According to r2SCAN+rVV10, the band of the O-H stretch of weakly hydrogen-bonded OH bonded to Si (2 modes per cell) at the reacting site after the step O-SiMe3* + ZrCl4 → O-ZrCl3* + SiMe3Cl (earlier: SiMe3(NMe2) binds at O-H and loses NMe2 as HNMe2) on SiO2(101) (α-cristobalite, 4.9 single silanols/nm²) (1.6 nm² cell) (remark: such values missed their lab check in r2SCAN+rVV10; the product may have lower forms; rough for a hydrogen-bonded group) has an anharmonic wavenumber (Morse estimate) of 3592 cm-1.